* InGaZnO4 in the amorphous phase, O atom (bonded to 1 Ga and 2 Zn at 1.84 to 1.98 Å), quenched, defect-free, sample ID 4: LAK on r2SCAN geometries (remark: such values missed their lab check; a learned potential made the glass) ¹⁷O quadrupole coupling C_Q (eQV_zz/h) 3.93 MHz